Computed values

At the r²SCAN level, CaV₂Ga₄ in I4/mmm shows a resistivity from phonons at 300 K (in the basal plane) of 39.26 μΩ cm, a resistivity from phonons at 300 K (along c) of 26.40 μΩ cm, an electron-phonon coupling constant λ of 0.298 and an electrons' mean free path at 300 K of 5.747 nm.

At the HSE06+BSE level, NaSrScF₆ in P312 shows a binding energy of the lowest direct exciton of 3.478 eV, an energy of the lowest bright exciton of 6.236 eV and a refractive index at 589 nm with excitons of 1.515.